Calculated properties

RPBE on rescaled r2SCAN geometries gives a free-standing (100) slab, 2.93 nm thick, of HfN (space group Fm$\bar{3}$m) (13 atomic layers, 300 K, current along [011]) (remark: not checked against measurements) a G$_{ball}$/W (ΔE$_{F}$ = -0.2 eV) of 35.6 G₀/nm, a G$_{ball}$/W (ΔE$_{F}$ = -0.1 eV) of 36.8 G₀/nm, a G$_{ball}$/W (ΔE$_{F}$ = +0.1 eV) of 38.4 G₀/nm and a G$_{ball}$/W (ΔE$_{F}$ = +0.2 eV) of 39.9 G₀/nm.
r2SCAN meta-GGA gives a Zn atom (bonded to 3 O; to 4 O without the defect; 2.51 Å from the defect) at an O vacancy holding one H (charge +1; as H on metal; the missing O was bonded to 1 Ga and 2 Zn; nearest metals Ga at 1.9 Å, Zn at 1.9 Å, Zn at 2.5 Å, Ga at 3.3 Å and Zn at 3.4 Å) in non-crystalline In–Ga–Zn oxide with [In]:[Ga]:[Zn] = 1:1:2 (remark: such values missed their lab check; a learned potential made the glass) a QCC C_Q for Zn-67 of 51.3 MHz and an electric-field-gradient (EFG) asymmetry η of 0.59.
DFT-LDA gives wurtzite GaN with Ca on 8.33% of the cation sites and Hf on 8.33% of the cation sites ((0001) film at -2% biaxial strain, one quasi-random Ga40Ca4Hf4N48 cell, uniform polarization reversal through the layered hexagonal structure) (remark: not checked against measurements) a ferroelectric switching energy barrier of 540.5 meV per formula unit, a relative energy of the reversed state (initial state = 0, dopants not redistributed) of 13.6 meV per formula unit and a P$_{s}$ along c (ΔP/2) of 135.0 μC/cm².
DD-PBE0 predicts that interstitial H in a non-crystalline In-Sn-Zn mixed oxide (In:Sn:Zn = 3:1:2 by moles of metal) (mean over sites) (remark: a learned potential made the glass; not checked against measurements; some of its traps are shallow in r2SCAN, and may ionise in a larger cell) has a (+/-) thermodynamic transition level below the conduction band edge of -0.62 eV and an energy separation E$_{C}$ − E$_{T}$ for the +1/-1 transition, each charge state having made any downhill hop of -0.63 eV.
HSE06-D3(BJ)//r2SCAN+rVV10 predicts that the ligand transfer F* + B(CH3)3 → CH3* + BF(CH3)2, which hands CH3 to a top Si atom (originally bonded to 3 O and 1 F) on amorphous SiO$_{2}$ with 4.1×10¹⁴ F atoms/cm² (1.45 nm² cell) (remark: r2SCAN+rVV10 missed its lab check on barriers; one patch of a glass that a learned potential made; the surface is metastable, as it has a lower form) has a reaction barrier with respect to the adsorbed reactant of 2.04 eV, a transition-state energy relative to the separated reactants of 1.56 eV, a backward barrier from the adsorbed product state of 2.19 eV and an overall activation energy with desorption included, taken as the largest climb from any state to a later one of 2.04 eV.
r2SCAN+rVV10 gives the reaction Ge2H6(g) + Cl* → GeH3* + GeH3Cl(g) (exchange with a surface group; the two bonds swap partners) at a surface Ge atom on Cl-covered Ge(001)-2×1 (2.56 nm² cell) (remark: the saddle covers only a later part of the step) a zero-point vibrational energy (ZPVE) correction to the barrier height, measured from the adsorbed state of -0.04 eV and a ΔE$_{ZPE}$ of the TS with respect to the separated reactants of -0.02 eV.
LC-ωPBE-D3(BJ)/SMD//B3LYP-D4 gives aqueous-phase scission of the aluminum–nitrogen bond in Al(OH)$_{2}$(H$_{2}$O)-NH$_{2}$ (a molecular model for AlN) by HF (3 further explicit waters, etchant at 1 mol/L, a path on which the metal first binds the new group) (remark: this method missed its lab check; the metal has fewer neighbors than in many solids, so may react far more easily than its film; the metal may hold too few waters; ωB97M-V's barriers on metals are below measured ones) a Δ‡G at 25 °C (greatest increase from the reactants or any preceding local minimum) of 35.7 kJ/mol and a common logarithm of the transition-state theory (TST) rate per bond per second in 1 molar etchant at 25 °C of 6.5.
RPBE predicts that an O-vacancy center near the dielectric/semiconductor interface of HfO$_{2}$/SiO$_{2}$/s-Si$_{0.75}$Ge$_{0.25}$(001) (strained to Si) (0.7 Å into the amorphous SiO2 from interface 1, the upper (001) face of Si0.75Ge0.25 against SiO2, total charge 0, reaction: Si-Si + H2O → Si-OH + H-Si) (remark: one path at one site in one model; not checked against measurements) has an activation energy of the forward reaction of 0.54 eV, an E$_{a}$,rev of 1.92 eV and a reaction energy ΔE$_{r}$ (E$_{FS}$ − E$_{IS}$) of -1.38 eV.
ωB97M-V//ωB97X-D3(BJ) predicts that the bimolecular gas-phase abstraction step CF$_{3}$ + Al(C$_{2}$H$_{5}$)$_{3}$ → CHF$_{3}$ + Al(CH$_{3}$CH)(C$_{2}$H$_{5}$)$_{2}$ has a reaction enthalpy ΔH$_{r}$ (298 K) of -59.3 kJ/mol, a ΔG of reaction at 100 °C and 1 bar of -61.3 kJ/mol, a ΔG of reaction at 200 °C and 1 bar of -61.9 kJ/mol, a ΔG of reaction at 300 °C and 1 bar of -62.6 kJ/mol and a ΔG of reaction at 400 °C and 1 bar of -63.2 kJ/mol.
r2SCAN meta-GGA gives Ag at the (11$\bar{2}$4)[1$\bar{1}$00] symmetric tilt grain boundary of hcp Ru (substituting for Ru 1.2 Å from the boundary plane, one solute atom per 0.65 nm²) (remark: this method missed its lab check) an E$_{seg}$ relative to a substitutional site in bulk Ru (negative if bound) of -0.21 eV.
optB86b-vdW on r2SCAN geometries gives Al on B's site in HfB2 (space group P6/mmm) (rich limits set by the pure elements or spontaneous vacancies, ignoring other compounds) (remark: not checked against measurements; may not be converged with the cell's size) a heat of solution of bulk aluminum at the Hf-rich limit of 2.24 eV and a heat of solution of bulk aluminum at the B-rich limit of 3.80 eV.
DD-PBE0 on HSE06 geometries gives magnesium substituting for zirconium neighboring hafnium substituting for zirconium in monoclinic ZrO$_{2}$ (space group P2$_{1}$/c) (charge -1, spin 1/2, about C1 symmetry, nucleus: Hf with 7 O at 2.05 to 2.23 Å, part of the defect, 2.23 Å from the atom with the most spin) (remark: this charge is never the stable one; the isotropic part lacks core polarization) a Hf-177 isotropic HFCC of -16.1 MHz and a ¹⁷⁷Hf anisotropic hyperfine parameter b (A∥ = a + 2b) of -0.69 MHz.
r2SCAN meta-GGA predicts that Mg substituting for Al at the Σ5 (310)[001] symmetric tilt grain boundary in CsCl-type RhAl (one solute atom per 0.84 nm²) (remark: not checked against measurements) has a Rice-Wang change in work of separation per solute atom, solute at its most stable site on either fracture surface (negative if embrittling) of -0.18 eV, a change in work of separation per unit area (solute at its most stable site on either fracture surface) of -0.03 J/m^2 and a free surface segregation energy E$_{seg}$ (bulk RhAl substitutional reference, solute in its lowest-energy site on either fracture surface, exothermic negative) of -0.26 eV.
DD-PBE0 on HSE06 geometries predicts that the lithium interstitial neighboring cadmium substituting for gallium in wurtzite GaN (charge +1, spin 1/2, about Cs symmetry, nucleus: N with 3 Ga at 1.94 to 1.95 Å and 1 Cd at 2.19 Å, with the most spin) has an a$_{iso}$(¹⁴N) of 14.0 MHz, a ¹⁴N anisotropic hyperfine constant b (A∥ = a + 2b) of 19.6 MHz, a ¹⁴N nuclear quadrupole coupling constant of 2.60 MHz and a net spin within the atom's Voronoi cell of 0.400 electrons.
HSE06 on r2SCAN geometries gives a Zn atom (bonded to 4 O; 3.29 Å from the defect) at an O vacancy holding one H (charge +1; as H on metal; the missing O was bonded to 2 Ga and 1 Zn; nearest metals Ga at 1.7 Å, Zn at 2.1 Å, Ga at 2.8 Å, Zn at 2.9 Å and In at 3.4 Å) in amorphous In-Ga-Zn oxide (In:Ga:Zn = 2:1:2) (remark: such values missed their lab check; a learned potential made the glass; includes a lasting rearrangement of the glass) a QCC C_Q for Zn-67 of 28.3 MHz.
r2SCAN meta-GGA predicts that an O atom (of a hydroxyl; neighbours Ga at 1.86 Å (which has 5 O), Ga at 1.96 Å (6 O); H at 1.014 Å; 1.01 Å from the defect) at an O vacancy holding two H (charge +2; as one H on metal and a hydroxyl; the missing O was bonded to 1 In and 2 Ga; nearest metals Ga at 1.8 Å, Ga at 2.0 Å, In at 2.6 Å, In at 3.3 Å and In at 3.3 Å) in amorphous indium gallium oxide with an atomic In:Ga ratio of 2:1 (remark: such values missed their lab check; a learned potential made the glass; includes a lasting rearrangement of the glass) has a ¹⁷O quadrupole coupling constant (C_Q) of 5.49 MHz and an electric-field-gradient (EFG) asymmetry η of 0.54.
HSE06 hybrid DFT predicts that tungsten substituting for hafnium neighboring silicon substituting for hafnium in monoclinic HfO$_{2}$ (charge -2, spin 1, about C1 symmetry, nucleus: Si with 3 O at 1.67 to 1.70 Å, part of the defect, 3.66 Å from the atom with the most spin) (remark: may be spin-contaminated; the isotropic part lacks core polarization) has a smallest-magnitude principal value of the ²⁹Si hyperfine tensor of 780 MHz, a ²⁹Si principal hyperfine coupling constant (intermediate in magnitude) of 782 MHz and a ²⁹Si principal hyperfine coupling constant of largest magnitude of 872 MHz.
r2SCAN+rVV10 gives a lone Zn ad-atom directly on InP(110), with no layer in between (remark: this method missed its lab check on barriers; the adatom is metastable, as it's lower once it enters or rearranges the surface) a lowest hopping diffusion barrier of 0.524 eV and an adatom migration barrier for hopping in the second most favorable direction of 0.926 eV.
binary-encounter-Bethe (BEB) theory on G0W0 levels//ωB97X-D3(BJ) predicts that gaseous HfCl(NH2)2 (name: diamidochlorohafnium) (remark: not checked against measurements) has a total electron impact ionisation cross-section at 50 eV of 14.0 Å², a total electron impact ionisation cross-section at 70 eV of 14.5 Å², a total electron impact ionisation cross-section at 100 eV of 13.9 Å², a total electron impact ionisation cross-section at 200 eV of 10.8 Å², a total electron impact ionisation cross-section at 500 eV of 6.29 Å² and a total electron impact ionisation cross-section at 1000 eV of 3.79 Å².
PBEsol with a finer k-mesh on r2SCAN+rVV10 geometries gives a ferroelectric Pca2_1 Hf$_{0.5}$Zr$_{0.5}$O$_{2}$(001) film sandwiched between Ti-terminated TiN(111) electrodes under short-circuit conditions (8 cation planes thick, ordered alloy, rock-salt TiN strained to fit the film, abrupt single-domain model, polarization counted from cubic fluorite, polarized from bottom to top, with one added H atom between cation planes 2 and 3 from the bottom, one per 79 Å², neutral cell) (remark: not checked against measurements; the defect may be spread over several sites; the film became distorted at an interface) an energy to add one H relative to H$_{2}$ at 0 K, uncorrected of 0.70 eV.
r2SCAN+rVV10 gives a Si atom (in Cl2HSi; bonded to H and 2 Cl, and to O of the surface) of reacted SiHCl3 (split into Cl2HSi (on O and Ti) and Cl (on Ti)) on bare anatase-phase TiO$_{2}$ (101) substrate (coverage 0.86 per nm²) (remark: other products may be lower) a bonded Si–H distance of 1.46 angstrom, a bonded Si–Cl distance of 2.08 angstrom, a d(Si–O_surf) of 1.61 angstrom and a height above the topmost non-hydrogen atom of the adsorbate-free surface of 1.6 angstrom.
PBEsol on r2SCAN geometries predicts that Ir dissolved in RuSi (space group Pm$\bar{3}$m) (rich limits set by the pure elements or spontaneous vacancies, ignoring other compounds) (remark: not checked against measurements) has a Ru-rich equilibrium activation enthalpy of interstitial diffusion, with its most stable site as the zero of energy of 8.24 eV and a Si-rich equilibrium activation enthalpy of interstitial diffusion, with its most stable site as the zero of energy of 9.16 eV.
TASK predicts that substitutional nitrogen (N_O) with additional fluorine near the a-SiO$_{2}$/a-InGaZnO$_{4}$ heterointerface (1.3 Å into the amorphous InGaZnO4 from interface 1) (remark: one site in one model; one charge is only metastable; includes a wider rearrangement of the stack; an unsure charge correction; its depth differs with its charge; the same calculation in HSE06 missed its lab check) has an E$_{t}$ − E$_{v}$ (+5/+4), a-InGaZnO$_{4}$ of -1.64 eV.
r2SCAN meta-GGA predicts that an oxygen self-interstitial neighboring yttrium substituting for aluminum in α-Al$_{2}$O$_{3}$ (in its lowest form at each charge) (remark: not checked against measurements) has a P$_{min}$ (q = 0), lowest principal value of the elastic dipole tensor P$_{ij}$ (P > 0 for expansion) of 26.3 eV, an intermediate principal elastic dipole component, charge 0 (sign convention: positive = expansive) of 32.1 eV and a maximum eigenvalue of the elastic dipole tensor P$_{ij}$ for q = 0 (positive = expansive) of 53.4 eV.
r2SCAN meta-GGA gives a copper vacancy neighboring chlorine substituting for oxygen in cuprite (Cu$_{2}$O) (charge 0, atom: Cl with 3 Cu at 2.15 Å, part of the defect) a Cl Bader charge q (ground state) of -0.51 e.
PBEsol with a finer k-mesh on r2SCAN+rVV10 geometries predicts that a shorted metal-ferroelectric-metal structure of Pca2_1 Hf$_{0.5}$Zr$_{0.5}$O$_{2}$(001) with Mo(110) as top and bottom electrodes (8 cation planes thick, ordered alloy, bcc Mo strained to fit the film, abrupt single-domain model, polarization counted from cubic fluorite, with V in place of all the outermost cations and 1/2 O added for each outermost cation at its top interface, polarized toward the top interface) (remark: the same calculation in HSE06 missed its lab check; sensitive to spin) has an n-type SBH (polarization away from the interface) of 1.43 eV, an E$_{C}$ − E$_{F}$ at the interface that the polarisation points towards of 2.00 eV, a p-type Schottky barrier with polarisation pointing away from the interface of 2.63 eV and a hole Schottky barrier height with polarization pointing toward the interface of 2.06 eV.
r2SCAN molecular dynamics gives one impact of a neutral 25 eV H atom on free monolayer of h-BN (incident along the normal, on a line that passes 0.71 Å from B at the top and 0.73 Å from N at the top, slab at 0 K, depths below the host's highest atom, negative above it) (remark: one trajectory, not a mean) a kinetic energy of the projectile at t = 0.1 fs of 25.04 eV, a kinetic energy of the projectile at t = 1 fs of 24.98 eV, a kinetic energy of the projectile at t = 2 fs of 24.52 eV, a kinetic energy of the projectile at t = 2.9 fs of 22.60 eV, a kinetic energy of the projectile at t = 3.8 fs of 14.31 eV and a kinetic energy of the projectile at t = 3.9 fs of 12.42 eV.
DD-PBE0 on HSE06 geometries predicts that sulfur substituting for oxygen neighboring sulfur substituting for oxygen in zincite (ZnO) (charge +1, spin 1/2, about Cs symmetry, nucleus: Zn with 2 O at 1.89 Å and 2 S at 2.27 Å, 2.27 Å from the atom with the most spin) (remark: this charge is never the stable one) has a net spin within the atom's Voronoi cell of 0.028 electrons.
r2SCAN+rVV10 predicts that the reaction NH3(g) → N(surface) + 3/2 H2(g) on CoSi$_{2}$(111) with an Si-Co-Si surface trilayer, originally bare, with an adsorbed N density of 3.6 atoms nm⁻² (1.10 nm² cell) (remark: not checked against measurements; a rebuilt layer, which a real surface needn't reach; this coverage is unstable against its neighbours, or a lower structure was missed) has an integral reaction energy at this coverage, averaged from zero coverage of 0.50 eV.
RPBE predicts that a single Zr adatom at a close-packed step on the Cu(100) surface (remark: the adatom is metastable, as it's lower once it enters or rearranges the surface) has a ΔE(terrace → step foot) of -0.787 eV.
HSE06 hybrid DFT gives Al substituting for the Si of a Si dangling bond back-bonded to two N and one O, near the Si$_{4}$O$_{5}$N$_{2}$/Si(001) interface (4.1 Å into the amorphous Si4O5N2 from interface 1) (remark: one site in one model) a spin-only total magnetic moment of the supercell, charge state 0 of 0.00 μ_B, a nearest-neighbor distance of the Al atom, to O, charge state 0 of 1.673 angstrom and an intrinsic atomic orbital charge, Al atom, q = 0 of 1.38 e.
TASK predicts that an Al vacancy near the interface of Al2O3 on Al0.25Ga0.75N(0001) (3.4 Å into the Al0.25Ga0.75N from interface 1, the Ga face, (0001), of Al0.25Ga0.75N against Al2O3, at a site bonded to 4 N) (remark: one site in one model; the defect moves or rebonds away from this site; the same calculation in HSE06 missed its lab check) has a disproportionation energy U_eff for 2 D^q → D^(q+1) + D^(q−1), q = +3 of 1.53 eV.